DFT results

When Sc2S (scandium sulfide) (P6_3mc, no. 186) is calculated with HISS, the electronic density of states near the Fermi level (within about 0.4 eV) is 0.720 states/eV per atom.